Calculated properties

hybrid DFT (HSE06) predicts that the N$_{\mathrm{O}}$-In$_{\mathrm{Hf}}$ complex in baddeleyite-type hafnia (in its lowest form at each charge) (remark: the supercell may bias an open shell's anisotropy; not checked against measurements) has an E$_{f}$(strained) − E$_{f}$(unstrained) for q = +3 at E$_{F}$ = E$_{VBM}$, hydrostatic ΔV/V$_{0}$ = -1.5% of 180 meV, an E$_{f}$(strained) − E$_{f}$(unstrained) for q = +3 at E$_{F}$ = E$_{VBM}$, hydrostatic ΔV/V$_{0}$ = +1.5% of -196 meV, a change in defect formation energy at -2% biaxial strain in the (001) plane for charge state +3, with the Fermi level at the VBM of -66 meV, a change in defect formation energy at +2% biaxial strain in the (001) plane for charge state +3, with the Fermi level at the VBM of -191 meV, a change in defect formation energy at -1% strain under uniaxial stress along [100], charge state +3, Fermi level at the VBM of 35 meV and a change in defect formation energy at +1% strain under uniaxial stress along [100], charge state +3, Fermi level at the VBM of -40 meV.